Ga₅NP₄ [I4̄] by SCAN -> calculated Eg 1.72 eV
Zn₄Hg₂S₃Se₃ [P3m1] by PBEsol (remark: without LO-TO splitting) -> highest phonon wavenumber at q = 0 (without LO–TO splitting) 327 cm^-1
Na2LiSb [Fm-3m] by HSE06 -> cell parameter a 7.308 Å, ρ 2.973 g/cm^3, ⟨dNN⟩ 3.164 Å, mean Li–neighbor distance (8 nearest neighbors) 3.164 Å, mean Na–neighbor distance (8 nearest neighbors) 3.164 Å
LaRuBiO6 [P312] by optB88-vdW -> net magnetic moment μ 0.22 μB/atom
Zn₆NbTi [P4/mmm] by PET-OMat-S (machine-learned potential) -> compression modulus 116 GPa
GaMn₅ [Cmmm] by PBEsol (remark: without LO-TO splitting) -> highest phonon wavenumber at q = 0 (without LO–TO splitting) 320 cm^-1
Sn₂HgBeAs₄ [I4̄2m] by HSE06 -> calculated Eg 0.44 eV
bismuth antimonate [I4₁/a], at the lattice parameters of BiVO₄ by PET-MAD-S 1.6 (machine-learned potential) -> lowest optical phonon frequency at Γ (imaginary shown as negative) 26.08 cm^-1